First-principles data

According to PBE+U, ZnCrAlO4 (Imma) has a volume of 10.3 Å³ per atom.
At the MACE-MPA-0 (machine-learned potential) level, ordered Sn₀.₂₅Si₀.₂₅Ge₀.₅ (P6₃mc, #186) (-1.6% equibiaxial strain in (0001)) shows a volume of 25.0 Å³ per atom.
At the MACE-MPA-0 (machine-learned potential) level, Ti2N2O (Cmc21) shows a volume of 16.9 Å³ per atom.
According to PBEsol, NiFeMn (P3m1, #156) has a volume of 10.2 Å³ per atom.